DFT results

Q: What does rev-vdW-DF2 give for NbHfS₃Te (P3m1) (-0.75% uniaxial deformation along [11̄00])?
A: The strain-induced change in total energy is 0.346 meV per atom and the tension-positive uniaxial stress is -0.599 GPa.

Q: What does rev-vdW-DF2 give for Ga₂Mg₂S₅ (P3̄m1) ((0001) in-plane biaxial strain of +1%)?
A: The strain-induced change in total energy is 1.611 meV per atom and the average in-plane normal stress (+ tensile, − compressive) is 1.349 GPa.

Q: What does PET-OMat-S (machine-learned potential) give for GaScYLaC (Pmmm) ((001) in-plane biaxial strain of -0.8%)?
A: The strain-induced change in total energy is 1.401 meV per atom and the average in-plane normal stress (+ tensile, − compressive) is -1.231 GPa.

Q: What does MACE-MPA-0 (machine-learned potential) give for Hg₂Mg₃Se₅ (I4̄m2) ((001) in-plane biaxial strain of +1.5%)?
A: The strain-induced change in total energy is 1.558 meV per atom and the average in-plane normal stress (+ tensile, − compressive) is 0.576 GPa.

Task: estimate the DFT-PBEsol result for YTi2N3 (I4/mmm) (+2% biaxial strain in the (001) plane).
Answer: strain-induced change in total energy 13.06 meV per atom and average in-plane normal stress (+ tensile, − compressive) 9.254 GPa

Task: estimate the DFT-PBEsol result for CdSe (cadmium(II) selenide) (P4₂/mnm) (ε_biax = +4.5% in the (100) plane, all other strains zero) (remark: doubtful: two programs disagree under PBEsol).
Answer: strain-induced change in total energy 36.75 meV per atom

Q: What does PET-MAD-S 1.6 (machine-learned potential) give for HfSnS2Te2 (Imma) (+1.2% biaxial strain in the (001) plane)?
A: The strain-induced change in total energy is 1.486 meV per atom and the average in-plane normal stress (+ tensile, − compressive) is 0.708 GPa.

Task: estimate the DFT (r2SCAN) result for high-temperature hexagonal barium aluminum oxide ((0001) in-plane biaxial strain of +1.2%).
Answer: strain-induced change in total energy 2.209 meV per atom and average in-plane normal stress (+ tensile, − compressive) 2.256 GPa

Q: What does PET-MAD-S 1.6 (machine-learned potential) give for NbV4Rh (F-43m) (+3% uniaxial strain along [001], other dimensions held)?
A: The strain-induced change in total energy is 8.465 meV per atom and the tension-positive uniaxial stress is 6.371 GPa.

Q: What does hybrid DFT (HSE06) give for AlCd₄Hf₅ (P4/mmm) ((001) in-plane biaxial strain of +1%) (remark: doubtful)?
A: The strain-induced change in total energy is 1.094 meV per atom.

Q: What does vdW-DF-cx give for trigonal potassium germanium fluoride ((0001) in-plane biaxial strain of +2.4%)?
A: The strain-induced change in total energy is 3.663 meV per atom and the average in-plane normal stress (+ tensile, − compressive) is 1.570 GPa.

Q: What does r²SCAN+D3(BJ) give for C₆N₆O₃ (P2₁) ((001) in-plane biaxial strain of +0.75%)?
A: The strain-induced change in total energy is 0.102 meV per atom and the average in-plane normal stress (+ tensile, − compressive) is 0.110 GPa.

Task: estimate the PET-OMat-S (machine-learned potential) result for CoRb₂F₄ (I4/mmm) (+2% axial strain along [110] at fixed cross-section).
Answer: strain-induced change in total energy 1.504 meV per atom and tension-positive uniaxial stress 1.311 GPa

Q: What does MACE-MPA-0 (machine-learned potential) give for Ga2Al6N6AsP (Cm) (+1% uniaxial strain along [100])?
A: The strain-induced change in total energy is 0.697 meV per atom and the tension-positive uniaxial stress is 1.712 GPa.

Q: What does SevenNet-0+D3(BJ) (machine-learned potential) give for CdZn3O4 (R-3m) (+1% biaxial strain in the (0001) plane)?
A: The strain-induced change in total energy is 1.709 meV per atom and the average in-plane normal stress (+ tensile, − compressive) is 2.519 GPa.

Q: What does DFT (r2SCAN) give for Nb₂SrBa₃O₉ (P3̄m1) (+4.5% shear, axes [0001] and [112̄0])?
A: The strain-induced change in total energy is 6.045 meV per atom and the shearing stress is 2.746 GPa.

Q: What does MEAM (force field) give for B20 AlPt (P2₁3) (+0.5% uniaxial deformation along [110])?
A: The strain-induced change in total energy is 0.197 meV per atom and the tension-positive uniaxial stress is 0.859 GPa.

Q: What does DFT (r2SCAN) give for hexagonal dilithium peroxide (P6₃/mmc) ((101̄0) in-plane biaxial strain of -4.5%)?
A: The strain-induced change in total energy is 25.22 meV per atom and the average in-plane normal stress (+ tensile, − compressive) is -11.12 GPa.

Q: What does mBEEF give for PtSnO₄ (Cmmm) ((100) in-plane biaxial strain of +1.5%)?
A: The strain-induced change in total energy is 8.030 meV per atom and the average in-plane normal stress (+ tensile, − compressive) is 8.426 GPa.

Task: estimate the PET-OMat-S (machine-learned potential) result for HfBa₂GeO₆ (P4/mmm) (-2% uniaxial deformation along [100]).
Answer: strain-induced change in total energy 4.331 meV per atom and tension-positive uniaxial stress -5.178 GPa

Q: What does DFT (r2SCAN) give for BaSrTi₂O₆ (BST 50/50) (P4mm) ((001) in-plane biaxial strain of +1.6%)?
A: The strain-induced change in total energy is 6.099 meV per atom and the average in-plane normal stress (+ tensile, − compressive) is 5.090 GPa.

Task: estimate the PET-OMAD-S (machine-learned potential) result for BeNaAs (P6₃/mmc) (ε_biax = +2% in the (101̄0) plane, all other strains zero).
Answer: strain-induced change in total energy 5.053 meV per atom and average in-plane normal stress (+ tensile, − compressive) 2.084 GPa

Q: What does DFT-PBEsol give for Mg₂V₂O₇ (magnesium pyrovanadate) (P1̄) (-0.5% uniaxial deformation along [010])?
A: The strain-induced change in total energy is 0.099 meV per atom and the tension-positive uniaxial stress is -0.538 GPa.

Task: estimate the PET-MAD-S 1.6 (machine-learned potential) result for PtCu₅TaTi (Pmm2) ((001) in-plane biaxial strain of -1.2%).
Answer: strain-induced change in total energy 3.192 meV per atom and average in-plane normal stress (+ tensile, − compressive) -3.226 GPa